Simulation summary

r²SCAN gives F impurity at the Sigma 3 (112) symmetric tilt boundary about [1$\bar{1}$0] in bcc Mo (substituting on the most compressed Mo site, one solute atom per 0.73 nm²) (remark: this method missed its lab check; the solute relaxes over 1 Å off that site) a solute segregation energy, referenced to a substitutional site in bulk Mo (negative values favour segregation) of -0.15 eV.